crystal	symmetry	case	theory	remark	result
RuTeS	P21/c, #14	neutral V_Te, Te-rich	r2SCAN+rVV10	-	formation enthalpy 3.73 eV
MoCoAl	F-43m, #216	-	r²SCAN	-	crystallographic density Dx 6.87 g/cm^3; signed distance to the hull of all other phases (positive above) 262 meV atom⁻¹; cohesive energy 4.75 eV atom⁻¹; N(EF) 0.07 per eV per atom
HfV26C27	Fm-3m, #225	-	r²SCAN	-	crystallographic density Dx 6.22 g/cm^3; signed distance to the hull of all other phases (positive above) 90 meV atom⁻¹; cohesive energy 6.71 eV atom⁻¹; N(EF) 0.56 per eV per atom
MnFe5Al2 (211) surface	P-4m2, #115	-	r²SCAN	-	surface energy 1.84 J/m2
Os5Pd2	R-3m	-	r²SCAN	-	cell volume per atom 14.3 Å³ per atom
HfV11O30	Pm, #6	-	r2SCAN+U	the magnetic order is undecided	magnetic moment 0.02 μ_B/atom
PdGe2Te2I2Br2	P-3m1, #164	-	rev-vdW-DF2	-	crystallographic density Dx 5.58 g/cm^3; signed distance to the hull of all other phases (positive above) 44 meV atom⁻¹
Nb4C2N	I4/mmm, #139	-	r²SCAN	-	formation energy from the elements -0.76 eV atom⁻¹
Zn4GaAl5S12	P1	(01-1) surface	r²SCAN	-	surface energy 0.54 J/m2
TiNiRh2	P42/mmc, #131	-	r²SCAN	-	crystallographic density Dx 9.87 g/cm^3; signed distance to the hull of all other phases (positive above) 5 meV atom⁻¹; cohesive energy 5.66 eV atom⁻¹; N(EF) 0.72 per eV per atom
Zr8Rh4B19	P-3m1, #164	-	r²SCAN	-	rigidity modulus 176 GPa; Young's modulus of elasticity 425 GPa
Cd2TiO4	Fd-3m, #227	-	HSE06	-	theoretical direct band gap 3.93 eV